Calculations on the reaction Co(tmeda)Cl2* → Co(tmeda)Cl* + Cl* on Co/Si-terminated CoSi2(110) (tmeda: tetramethylethylenediamine) with r²SCAN+rVV10//rev-vdW-DF2 (remark: the same calculation in rev-vdW-DF2 missed its lab check; the top lies below the separated reactants or products) yield an activation barrier from the adsorbed reactant of -0.27 eV and an energy of the transition state relative to the gas-phase reactant of -2.15 eV.
With optB88-vdW//rev-vdW-DF2, we obtain for the reaction Si2H6* → 2 SiH3* on Si-terminated tetragonal MoSi2(112) precovered with 1.8 C6H6 per nm² (1.65 nm² cell) (remark: the same calculation in rev-vdW-DF2 missed its lab check on clean surfaces' barriers) an activation barrier from the adsorbed reactant of 1.06 eV and an energy of the transition state relative to the gas-phase reactant of 0.43 eV.
Calculations on Co(CH2CHCH2)(CO)3* ⟶ Co(CH2CHCH2)(CO)2* + CO* on Co/Si-terminated CoSi(100) with a CH3 areal density of 5.1 per nm² (1.56 nm² cell) with rev-vdW-DF2 (remark: this method missed its lab check on clean surfaces' barriers) yield an activation barrier from the adsorbed reactant of 0.48 eV and an energy of the transition state relative to the gas-phase reactant of -0.74 eV.
Calculations on the dissociation of adsorbed CH3N(CH2)CH3 into adsorbed CH3N(CH)CH3 and H on the Al/Ru-terminated RuAl(110) surface with r²SCAN+rVV10//rev-vdW-DF2 (remark: the same calculation in rev-vdW-DF2 missed its lab check; the slab's lower magnetic state isn't used) yield an activation barrier from the adsorbed reactant of 0.22 eV.